First-principles data

Crystal & Symmetry & System & Functional & Remark & Axial ⁶³Cu hyperfine coupling b (A∥ = a + 2b) [MHz] \\
\hline
α-Al2O3 & R-3c & Ga on Al's site next to interstitial Cu, charge +3, spin 1, about C1 symmetry, nucleus: Cu with 6 O at 1.90 to 1.92 Å and 1 Al at 2.28 Å, part of the defect and with the most spin & PBEsol on HSE06 geometries & transition-metal guests' couplings missed their lab check; the orbital term is left out, and may be large & -8.05 \\